Simulation summary

Within r2SCAN, the (101) face of tetragonal Ge2 Mn1 Ru1 Y1 [I-4m2] (outermost layer a half layer of Y, subsurface Ru) is found to have a work function φ of 3.6 eV.
Sn on Bi's site in TbBi2O4Br [P4/mmm] was studied in r2SCAN with HSE06 band edges, where its number of unpaired electrons per defect of charge +1 equals 0.00, its number of unpaired electrons per defect of charge 0 equals 1 and its number of unpaired electrons per defect of charge -1 equals 0.00.
The (10-10) surface of Zr6FeZn2 [P-62m] (ending in Zr over Zn) was studied in r2SCAN, where its γ_surf equals 1.6 J m⁻².
A H interstitial defect in trigonal Ba1 O6 Sb2 [P-31m] (growth conditions giving the lowest defect formation energy) was studied in r2SCAN with HSE06 band edges (remark: further charges may be stable), where its defect formation energy at the valence band maximum (q = +1) equals -2.34 eV and its defect formation energy at the valence band maximum (q = -1) equals 7.21 eV.
Within r2SCAN with HSE06 band edges, S on Al's site in CaAl4S7 [Pmn21] (site 4b at 0.12 0.65 0.22) (remark: further charges may be stable) is found to have a number of unpaired electrons per defect of charge +1 of 0.00, a number of unpaired electrons per defect of charge 0 of 1, a number of unpaired electrons per defect of charge -1 of 0.00 and a number of unpaired electrons per defect of charge -3 of 0.00.
Within r2SCAN, the (10-11) face of EuGe2-type CaSi2 (outermost layer Si, subsurface Ca) is found to have a work function φ of 3.6 eV.
The (110) face of monoclinic Ag1 C2 Ni1 O6 [C2/c] (outermost layer a half layer of O, subsurface a half layer of O and C) was studied in r2SCAN+U, where its direction-averaged surface stress (tensile positive) equals 1.7 N/m.
Within r2SCAN, the (0001) surface of Ba3FeIr2O9 [P63/mmc] (ending in half a plane of Fe over 3 O) is found to have a work function φ of 3.4 eV.
The (001) face of tetragonal Si1 Ti3 [P4_2/n] (outermost layer Si (out of TiSi), subsurface Ti (out of TiSi) and Ti) was studied in r2SCAN, where its work function φ equals 4.3 eV.
Within r2SCAN+U, the (100) face of monoclinic Mg4 O9 W2 [C2/c] (outermost layer Mg2O, subsurface 2 O and W2O2, from the bulk band edges) is found to have an E_vac − E_CBM of 1.8 eV.
Within r2SCAN, the (100) surface of LiGaO2 [Pna21] (ending in LiGaO2 over LiGaO2) is found to have an O surface-atom displacement along the outward normal, referenced to the slab center of -0.05 Å, a Ga surface-atom displacement along the outward normal, referenced to the slab center of -0.38 Å and a Li surface-atom displacement along the outward normal, referenced to the slab center of -0.07 Å.
Within r2SCAN with HSE06 band edges, Th on Na's site in K3NaTh2O6 [C2/c] is found to have a zero-phonon line for hole capture in charge state +2 of 4.20 eV, a lattice relaxation energy for hole capture by the +2 charge state of 0.89 eV, a mean phonon energy Eph for capture of a hole by the +2 charge state of 57 meV, a S (Huang–Rhys, lower bound) for h⁺ capture at q = +2 of 15.6, a classical hole capture barrier (q = +2) of 3.05 eV and a free-to-bound emission peak (radiative hole capture, initial q = +2) of 3.30 eV.
A vacancy on the Se sublattice in tetragonal Ag1 Cu2 Nb1 Se4 [P-42m] was studied in r2SCAN+rVV10 with HSE06 band edges, where its number of unpaired electrons per defect of charge +1 equals 1, its number of unpaired electrons per defect of charge 0 equals 0.00 and its number of unpaired electrons per defect of charge -1 equals 1.
The (01-12) face of rhombohedral Cd1 Cl6 K4 [R-3c] (outermost layer a half layer of K, subsurface Cl, from the bulk band edges) was studied in HSE06, where its ionization potential (IP) equals 6.2 eV.
The (10-1) face of monoclinic Na4P4O8N4H4·2H2O [C2/c] (outermost layer H, subsurface H, NaO and O, from the bulk band edges) was studied in HSE06, where its E_vac − E_CBM equals 0.6 eV.
A Sc substitutional on Mg in rhombohedral Al2 Mg1 S4 [R-3m] was studied in r2SCAN+rVV10 with HSE06 band edges, where its ε(+/-) − Ev equals 2.53 eV and its Ec − ε(+/-) equals 0.45 eV.